DFT results

Calculations on PrRu4Sb12 (Im-3) with DFT (r2SCAN) yield a ΔE_f of -0.4 eV atom⁻¹.